First-principles data

Compound; Space group; System; Theory; Remark; Result
the gas-phase ligand exchange IrF6 + SiH2I2 → IrF5I + SiH2FI; -; -; PW6B95-D3(BJ)//ωB97X-D3(BJ); "not checked against measurements; strong spin-orbit coupling is left out"; ΔrH(298 K) -133.2 kJ mol⁻¹
methyl-terminated OSG (SiCOH) with Me/Si ≈ 0.67 (Si27C18O45H54 cell); -; reaction Si-CH3 + NH3 → Si-NH2 + CH4 of one molecule with one Si-CH3 bond, initial state with the molecule next to the bond, one site chosen for a low-lying TS, bond length 1.83 Å, attacked Si neighbors: 3 O + 1 C, leaving C neighbors: 3 H + 1 Si, angles to the bond: 110°, 110°, 112°; r2SCAN+rVV10; the glass is a bond-switching model; "partial charge of the attacked silicon from Bader analysis 3.13 e; leaving C Bader charge -0.67 e; Bader charge on the N atom of the molecule -1.31 e; Bader charge of the transferred hydrogen 0.47 e"
gas-phase dissociative electron attachment e⁻ + HfCp2F → HfCp2⁻ + F; -; -; B2GP-PLYP-D3(BJ)//ωB97X-D3(BJ); not checked against measurements; reaction threshold energy from thermochemistry at 0 K 6.65 eV
gaseous Ta(NH2)4⁺; -; singlet, cation of: tetraamidotantalum; ωB97X-D3(BJ); -; zero point energy (ZPE) 2.743 eV
gaseous FeI3; -; -; ωB97M-V//PBE0-D3(BJ); -; energy of the broken-symmetry quartet relative to the sextet 15.2 kJ/mol
an adlayer of dmbd on Ru/Si-terminated CsCl-type RuSi(110); -; 0.97 nm² cell, dmbd: 2,3-dimethylbutadiene; RPBE//rev-vdW-DF2; not checked against measurements; "average E_ads at 1.0 adsorbates/nm², negative for exothermic adsorption 0.10 eV; average E_ads at 2.1 adsorbates/nm², negative for exothermic adsorption 0.50 eV; average E_ads at 3.1 adsorbates/nm², negative for exothermic adsorption 0.94 eV"
the gas-phase dissociation ZnEt(OSiH3)⁻ → Zn(OSiH3)⁻ + C2H5; -; -; ωB97M-V//ωB97X-D3(BJ); not checked against measurements; fragmentation energy at 0 K 1.02 eV
IrH(PF3)3/Ir(111) adsorption system; -; -; RPBE//rev-vdW-DF2; the same calculation in rev-vdW-DF2 missed its lab check; ΔE_form (ref. Ir(s), HF(g), PH3(g), H2(g)) -5.21 eV
monoclinic HfO2; P21/c; Pb on Hf's site, net spin 1 μB at charge +1 and 0 μB at charge 0; HISS; "the host also self-traps holes; from an extrapolated curve; such barriers missed their lab check, and real ones can be far lower"; "Eb,p (classical, CC diagram, q = 0 before capture) 0.08 eV; hole capture barrier from Marcus theory (initial charge state 0) 0.08 eV"
gaseous ZnEt(nPr); -; name: ethyl(propyl)zinc; ωB97X-D3(BJ); -; zero point energy (ZPE) 4.304 eV
amorphous oxide with a metal composition of In:Ga:Zn = 2:1:1; -; O atom (bonded to 3 In and 1 Zn at 1.98 to 2.31 Å), undefected host, quenched structure no. 7; LAK on r2SCAN geometries; "such values missed their lab check; a learned potential made the glass"; oxygen-17 quadrupolar coupling C_Q -2.07 MHz
aqueous oxidation of the Si-Si bond of Si(OSiH3)3-SiH3 (a cluster model of silicon under its native oxide) by peracetic acid; -; explicit solvation by 3 extra waters, 1 molar etchant, oxidation in more than one elementary step; r2SCAN-D4/SMD//B3LYP-D4; "this method missed its lab check; the change with temperature is unreliable"; log10 of the per-bond transition state theory rate in s⁻¹ at 80 °C in 1 M etchant 1.4
Ru(0001) (clean surface); -; "reaction Hthd → thd* + H* (by O-H scission; Hthd = 2,2,6,6-tetramethyl-3,5-heptanedione (enol)), A = 1.57 nm² per cell"; RPBE//r2SCAN+rVV10; not checked against measurements; reaction energy before product desorption, relative to the separated reactants, with the surface annealed 0.68 eV
amorphous SiOCN with 11 at.% H (Si40O40N18C10H14 model); -; reaction Si-C + H2O → Si-OH + H-C of one molecule with one Si-C bond, bond with min. ETS among those tested; rev-vdW-DF2 on r2SCAN+rVV10 geometries; "barely checked against measurements; the glass is a bond-switching model; probably about 0.2 eV too low, to judge by coupled cluster on molecules"; activation barrier ΔE‡ referenced to the molecule's most stable precursor state at the bond 1.28 eV
SiCl3 adsorbed on Mo(111); -; -; rev-vdW-DF2; some starts fell apart, so it may be short-lived; "Bader net charge Q_ads -0.71 e; change in work function due to adsorption of one adsorbate per 1.2 nm² 0.08 eV; ω_max of the adsorbate (harmonic) 420 cm-1"
5-atom Al nanocluster on ML h-BN; -; lowest-energy structure found, unreacted with the surface; rev-vdW-DF2; the same calculation in r2SCAN+rVV10 missed its lab check; "binding energy per atom relative to isolated adatoms (positive = bound) 1.50 eV; dissociation energy for loss of one atom as an isolated adatom 2.35 eV; energy per atom above the bulk-metal reference 1.52 eV; Eb/n relative to isolated gas-phase atoms (positive = bound) 1.82 eV; E_3 + E_2 − EN (adsorbed clusters, N the total number of atoms) 2.85 eV"